First-principles data

Within r2SCAN+rVV10, a surface Rh atom (bonded to 9 Rh, and to F of the adsorbate; 0.1 Å above the adsorbate-free surface's top heavy atom; one of 3 alike) beside intact adsorbed WF6 on pristine Rh(111) (coverage 1.01 per nm²) is found to have a shortest bond length Rh-Rh of 2.64 Å, a longest bond length Rh-Rh of 2.73 Å and a bond length Rh-F (to the adsorbate) of 2.17 Å.